BaPtO3 (P63cm) | HSE | ΔEf: -1.58 eV/atom
BiCuOSe (bismuth copper oxyselenide) (P4/nmm) | HSE | calculated bandgap energy: 1.19 eV; vs measured: band gap 0.8 eV (ZrSiCuAs type, approximate)
In2Mg6N (P4/mmm) | r²SCAN | ΔEf: -0.31 eV/atom
BeGa2Se4 (I-4) | r2SCAN+rVV10 | ρ: 5.00 g cm⁻³ | ΔE vs. competing phases: -10 meV atom⁻¹ | atomization energy per atom: 3.74 eV/atom
Pt3La4 (R-3c) | r²SCAN | elastic shear modulus: 16 GPa | Young modulus: 44 GPa
Mg2Li6GeS6 (R-3) | r²SCAN | ΔEf: -1.34 eV/atom
TlSbO2 (Pbcm) | r²SCAN | ρ: 7.03 g cm⁻³ | ΔE vs. competing phases: -27 meV atom⁻¹ | atomization energy per atom: 3.78 eV/atom
(211)-oriented AlCa2GeO6 surface (Fm-3m) | r2SCAN+rVV10 | work function: 7.21 eV
PtHo2SrO5 (P4/mbm) | r²SCAN | bulk modulus K: 154 GPa
OsTaSb3 (P-4c2) | r²SCAN | ΔEf: 0.17 eV/atom
ZnAg2Pd2 (I4/mmm) | r²SCAN | net spin moment: 0.00 Bohr magnetons per atom
CaMn2O3 (P-3m1) | r2SCAN+U | mean linear CTE at 300 K (r2SCAN+U, full QHA): 13.4 ×10⁻⁶ K⁻¹ | degree of cancellation of the positive thermal expansivity contribution by negative-γ phonon modes at T = 300 K (Hubbard-corrected r2SCAN): 0.00 %
V2TiCr2O10 (Pm) | r2SCAN+U | calculated minimum direct energy gap: 2.17 eV
NbAlSr4O8 (P21/c) | r2SCAN+rVV10 | V/N: 14.4 Å³/atom
LiTi4O5 (I4/m) | r²SCAN | net spin moment: 0.00 Bohr magnetons per atom
Tl2LuSc5Te10 (Pm), (10-1) surface | r²SCAN | surface energy σ: 0.22 J/m^2